DFT results

Formula; Symmetry; Theory; Relative energy vs. the Pnma polymorph [meV/atom]
nickel monosilicide; #216; MACE-MPA-0 (machine-learned potential); 782.8